Computed values

monoclinic CNRu2W2 (Pm, monoclinic) / r2SCAN meta-GGA / average DOS within approximately ±0.2 eV of the Fermi level: 0.459 states/eV per atom / Drude ħω_p (rms average over x, y and z): 3.025 eV / mean ρ0 × λ over crystal directions: 18.86 10⁻¹⁶ Ω m²
orthorhombic HfSiTa (Fmmm, orthorhombic), with the lattice vectors of TaNbSi / HSE06 hybrid DFT / average DOS within approximately ±0.2 eV of the Fermi level: 0.407 states/eV per atom
CuSn2 (Fm-3m), on the lattice of PdSn2 / r2SCAN meta-GGA (remark: doubtful) / average DOS within approximately ±0.2 eV of the Fermi level: 0.486 states/eV per atom / mean magnitude of the group velocity on the Fermi surface: 11.02 10⁵ m/s
hexagonal Au2Cu3In (P-62m, hexagonal) / rSCAN / average DOS within approximately ±0.2 eV of the Fermi level: 0.323 states/eV per atom
tetragonal In2TaTi (P4/mmm, tetragonal) / HSE06 hybrid DFT / average DOS within approximately ±0.2 eV of the Fermi level: 0.390 states/eV per atom
Nb2Ta2CN3 (Pm) / DFT (PBEsol) / average DOS within approximately ±0.2 eV of the Fermi level: 0.399 states/eV per atom / G_VRH: 217.4 GPa / Hill-averaged Young's modulus: 536.4 GPa / Poisson's ratio (Voigt–Reuss–Hill average): 0.234 / isotropic aggregate VP: 7.345 km s⁻¹ / transverse wave speed cT in a polycrystalline solid: 4.331 km s⁻¹
Hf2RuN (Immm) / MN15-L / average DOS within approximately ±0.2 eV of the Fermi level: 0.715 states/eV per atom / mean magnitude of the group velocity on the Fermi surface: 3.169 10⁵ m/s
TaNb5 (Cmmm) / DFT (PBEsol) / average DOS within approximately ±0.2 eV of the Fermi level: 1.438 states/eV per atom / G_VRH: 38.45 GPa / Hill-averaged Young's modulus: 108.0 GPa / Poisson's ratio (Voigt–Reuss–Hill average): 0.404 / isotropic aggregate VP: 4.840 km s⁻¹ / transverse wave speed cT in a polycrystalline solid: 1.943 km s⁻¹